Q: What does RPBE//r2SCAN+rVV10 give for the etch step (*N)2SiF2 + HF(g) → (*N)SiF3 + *NH (HF breaking the Si-N back bond, with a neighbouring group of the surface as the proton's relay; once the site has reacted with 1 HF) on amorphous Si$_{3}$N$_{4}$ substrate covered with NH$_{2}$ at 4.3 per nm² and NH at 4.3 per nm² (at the silicon atom that originally has 1.59 and 1.60 Å Si-F bonds and 1.72 and 1.73 Å Si-N bonds, losing the 1.73 Å bond, 1.16 nm² per cell) (remark: not checked against measurements; one patch of a glass that a learned potential made; one site of one small amorphous model; the surface is metastable, as it has a lower form)?
A: The adsorption energy of the pre-reaction complex (negative if exothermic) is -0.40 eV and the product energy relative to the separated reactants at the best site found is -1.24 eV.

Task: estimate the HSE06-D3(BJ)//r2SCAN+rVV10 result for the etch step (*Si)2(*SiH)Si• + CH2F2(g) → (*Si)2(*SiH)SiF + CH2F(g) (the dangling bond taking F from CH2F2) on silicon (100) surface in the 2×1 reconstruction with one hydrogen atom at each end of every dimer (1.18 nm² slab model) (remark: not checked against measurements).
Answer: adsorption energy of the pre-reaction complex (negative if exothermic) -0.18 eV, ΔE$_{rxn}$ with reactants and products at infinite separation -0.48 eV, ΔE (separated reactants → adsorbed products) -0.67 eV and desorption energy E$_{des}$ of the volatile product 0.18 eV

Task: estimate the ωB97M-V//r2SCAN+rVV10 with a CCSD(T) cluster correction result for the reaction O-H* + AlMe3 → O-AlMe2* + CH4 (first ligand exchange) on dried amorphous SiO2, with strained, exposed Si and 1.4 free OH per nm² (lateral cell area of 1.45 nm²) (remark: not checked against measurements; one patch of a glass that a learned potential made).
Answer: precursor-state adsorption energy before reaction (negative = bound) -1.06 eV, energy of the separated products relative to the separated reactants -2.36 eV, ΔE$_{rxn}$ from the separated reactants to the adsorbed products, prior to desorption -2.46 eV and desorption energy E$_{des}$ (gaseous product) 0.10 eV

Q: What does rev-vdW-DF2//r2SCAN+rVV10 give for the reaction O-H* + VO(OiPr)3 → O-VO(OiPr)2* + iPrOH (first ligand exchange) on hydroxylated α-Al$_{2}$O$_{3}$(0001) with 15.3 bridging OH/nm² (lateral cell area of 1.37 nm²) (remark: not checked against measurements)?
A: The precursor-state adsorption energy before reaction (negative = bound) is -1.33 eV, the energy of the separated products relative to the separated reactants is -0.49 eV, the energy of the separated products relative to the separated reactants, at the best site found is -0.63 eV, the ΔE$_{rxn}$ from the separated reactants to the adsorbed products, prior to desorption is -0.73 eV and the desorption energy E$_{des}$ (gaseous product) is 0.24 eV.